Simulation summary

At the SCAN+rVV10 level, In₄Se₃S (Pm, monoclinic) shows a calculated min. direct gap of 0.839 eV.
At the DFT-PBEsol level, the (11-20) surface of Al4P2AsSb (P3m1) (4.0 Å film) shows a calculated min. direct gap of 1.961 eV.
According to HSE12, LiAuH₂ (lithium gold hydride) (R3̄m, rhombohedral) has a calculated min. direct gap of 1.497 eV.
At the DFT-PBEsol level, the (010) surface plane of CaAgSb (calcium silver antimonide) (Pnma, orthorhombic) (4.6-Å-thick slab) shows a calculated min. direct gap of 0.518 eV.
At the HISS level, the (100) surface of K2CdCl4 (C2/m) (22.9 Å film) shows a calculated min. direct gap of 5.969 eV.
According to DFT-HSE06, the (100) surface plane of Sn₂GeSi₂ (C2/m, monoclinic) (slab thickness 10.4 Å, H-passivated) has a calculated min. direct gap of 0.625 eV.
At the r2SCAN+SOC level, the (101̄0) surface plane of Ag₃Te (silver telluride) (P6₃/mmc, hexagonal) (10.7-Å-thick slab) shows a calculated min. direct gap of 0.640 eV.
According to DFT-r2SCAN, the (010) surface plane of In₂Ga₃As₃Sb₂ (Cm, monoclinic) (4.2-Å-thick slab) has a calculated min. direct gap of 1.769 eV.
At the r2SCAN+D3(BJ)-ATM level, the (001) surface plane of cadmium orthosilicate (Cd₂SiO₄) (Fddd, orthorhombic) (14.8-Å-thick slab) shows a calculated min. direct gap of 1.890 eV.
According to HSE12s, the (100) surface of Bi3InSe6 (Cmc21) (11.5 Å film) has a calculated min. direct gap of 2.221 eV.
According to r2SCAN+rVV10, the (112̄0) surface plane of CaCuAs (calcium copper arsenide) (P6̄m2, hexagonal) (4.1-Å-thick slab) has a calculated min. direct gap of 0.305 eV.
According to DFT-HSE06, the (100) surface plane of Ga₃Al₂P₅ (gallium aluminum phosphide) (C2, monoclinic) (17.2-Å-thick slab) has a calculated min. direct gap of 1.987 eV.